Simulation summary

Within LDA, CdIn<sub>2</sub>PbCl<sub>6</sub> (space group R3) (remark: doubtful: it includes the strain energy of another functional's geometry) is found to have an E<sub>form</sub> of -1.06 eV atom⁻¹. Hf<sub>2</sub>MoAu (space group P4/mmm) was studied in HSE06, where its E<sub>form</sub> equals -0.35 eV atom⁻¹. Within vdW-DF-cx, Y2ZnIn (space group P4/mmm) is found to have an E<sub>form</sub> of -0.47 eV atom⁻¹. Within HSE06, LuNi<sub>4</sub>Ga (space group F-43m) is found to have an E<sub>form</sub> of -0.36 eV atom⁻¹. TaMoIr<sub>10</sub> (space group C2/m) was studied in OFR2 (remark: doubtful: it includes the strain energy of another functional's geometry), where its E<sub>form</sub> equals -0.32 eV atom⁻¹. Within PBEsol, BaGa<sub>2</sub>Se<sub>2</sub>Te<sub>2</sub> (space group Cccm) is found to have an E<sub>form</sub> of -0.91 eV atom⁻¹. Within AM05, Hf<sub>2</sub>SnGeO<sub>8</sub> (space group Cmm2) (remark: doubtful: it includes the strain energy of another functional's geometry) is found to have an E<sub>form</sub> of -2.46 eV atom⁻¹. Within PBEsol, V<sub>5</sub>Si (space group Cmmm) is found to have an E<sub>form</sub> of -0.27 eV atom⁻¹.